Calculated properties

Crystal, Symmetry, System, expt., Functional, Remark, Result
orthorhombic O₄TiV, "Pmn2₁, No. 31", "(010) slab, 11.1 Å thick", -, PBE, -, total magnetic moment per atom 0.16 μB per atom
tetragonal F₂Pb, "P4₁2₁2, No. 92", "(001) slab, 6.0 Å thick", -, r2SCAN, -, specific surface energy 0.39 J/m^2
ReS₄W, -, free-standing 2D crystal, -, revPBE, -, work function Φ 4.07 eV
orthorhombic GeSiSn, "Imm2, No. 44", "(100) slab, slab thickness 6.2 Å, H-passivated", -, MACE-MPA-0 (machine-learned potential), -, E_surf with the bulk solid and H₂ molecules as reference states 0.184 J/m^2
monoclinic Al₆As₂PSb₃, "Cm, No. 8", -, -, PBE, -, incompressibility 58 GPa
NaYF4, R-3m, "(11-20) surface, 7.7 Å film", -, r2SCAN, -, valence band maximum below the vacuum level 7.82 eV
PtPdF8, C2, "(100) surface, 13.5 Å film", -, PET-MAD-S 1.6 (machine-learned potential), -, specific surface energy 0.61 J/m^2
Si4C3Ge, P-43m, "N substituting for C, 1 in 12", -, PBE, -, N(E) within ~0.4 eV of E_F 0.072 states/eV per atom
rock-salt HfN, Fm-3m, "(001) surface, 6.7 Å film", -, PBE, -, N(E) within ~0.2 eV of E_F 0.322 states/eV per atom
hexagonal N₂TaZr, "P6̄m2, No. 187", "(112̄0) slab, 9.2 Å thick", -, PBE, -, specific surface energy 2.29 J/m^2
orthorhombic AsGa₃P₂, "Imm2, No. 44", "(010) slab, 11.7 Å thick", -, PBE+SOC, -, valence band maximum below the vacuum level 5.11 eV
monoclinic As₂Ba₃P₃Pd₆Sb, "Cm, No. 8", -, -, PBEsol, -, average nearest-neighbor distance around As (CN = 5) 2.577 Å; average nearest-neighbor distance around Sb (CN = 5) 2.703 Å
CdSeO3, Pnma, "N substituting for O (1-fold site), 8.33% N", -, PBEsol, -, unit-cell edge length a 6.291 Å; b 8.114 Å; lattice parameter c 5.334 Å; average distance from the dopant site to its nearest neighbor 1.754 Å; relative change in volume per atom 0.771 %
monoclinic Al₄Cu₃, "C2/m, No. 12", "(100) slab, 4.4 Å thick", -, EAM (force field), -, specific surface energy 1.18 J/m^2
Pd, -, "(111) slab, 6.7 Å thick", "Pd (fcc, Fm-3m): mean surface energy 2.1 J/m²", RPBE, doubtful: it includes the strain energy of another functional's geometry, specific surface energy 1.09 J/m^2
trigonal Al₂GaNP₂, "P3m1, No. 156", "(112̄0) slab, 7.3 Å thick", -, PBEsol, -, specific surface energy 0.63 J/m^2
orthorhombic ordered NbAs₀.₅P₀.₅, "Imm2, No. 44", "(010) slab, 8.5 Å thick", -, r2SCAN, doubtful: it includes the strain energy of another functional's geometry, specific surface energy 2.67 J/m^2
orthorhombic ordered Ta₀.₅Nb₀.₅N, "Imm2, No. 44", "(010) slab, 7.2 Å thick", -, PET-OMat-S (machine-learned potential), -, specific surface energy 2.93 J/m^2
hexagonal InTe, "P6₃/mmc, No. 194", "free-standing 2D crystal, 1L", -, LDA, -, conduction band minimum below the vacuum level 3.87 eV
zinc-blende AlP, F-43m, "(110) surface, 13.6 Å film", -, PBE, -, valence band maximum below the vacuum level 5.71 eV
TaNb3CN3, P4mm, -, -, LDA, -, unit-cell edge length a 3.075 Å; lattice parameter c 8.869 Å; mass per unit volume 10.17 g/cm^3; mean distance to the closest neighbouring atom 2.175 Å; average nearest-neighbor distance around Nb (CN = 6) 2.195 Å
rhombohedral AlAsGa₃P₃, "R3m, No. 160", "(112̄0) slab, 7.8 Å thick", -, PBEsol, -, computed band gap 1.10 eV
rock-salt ZrN, Fm-3m, "(001) surface, 4.6 Å film", -, PW91, -, N(E) within ~0.2 eV of E_F 0.424 states/eV per atom
hexagonal CaCuP, "P6₃/mmc, No. 194", "(112̄0) slab, 8.0 Å thick", -, r2SCAN, -, valence band maximum below the vacuum level 3.68 eV
cubic AlN, "Fm3̄m, No. 225", "substitutional C impurity at the N site (C_{N}), with 3.7% carbon", -, PBE, "doubtful: the moment doesn't fit the electron count, so bands are partly filled on this k-mesh", total magnetization of the cell 0.784 μB; largest single-site spin moment (m_max) 0.154 μB
Au, -, "(111) slab, 14.1 Å thick", "Au (fcc, Fm-3m): mean surface energy 1.4 J/m²", PBE, doubtful: it includes the strain energy of another functional's geometry, specific surface energy 0.67 J/m^2
tetragonal Ge₂Pd₂Sr, "I4/mmm, No. 139", "(100) slab, 4.4 Å thick", -, PBEsol, -, specific surface energy 1.02 J/m^2
monoclinic Hf₂Si₈TiZr, "Pm, No. 6", "substitutional Ga impurity at the Si site (Ga_{Si}) (site 6 of 8), substitution level 1/16", -, MACE-MPA-0 (machine-learned potential), -, substitution energy E_sub 0.28 eV
MoSSe, P-3m1, "sheet, 4 layers", -, PBE+D3(BJ), -, conduction band minimum below the vacuum level 3.89 eV
monoclinic Cd₃Hg₂MgTe₈Zn₂, "C2, No. 5", -, -, PBE, -, V/N 34.3 A^3/atom
W2MoSi6, C222, "(001) surface, 19.8 Å film", -, PBE, doubtful: it includes the strain energy of another functional's geometry, specific surface energy 2.00 J/m^2
orthorhombic GeLi₈O₈Si, "Amm2, No. 38", -, -, PBE, -, average nearest-neighbor distance around Si (CN = 4) 1.665 Å